First-principles data

Calculations on CsRbNa2SeTe [No. 99] with PET-MAD-S 1.6 (machine-learned potential) yield a ΔE_mix vs. P4mm Rb2Na2SeTe and P4mm Cs2Na2SeTe of 0.973 meV atom⁻¹.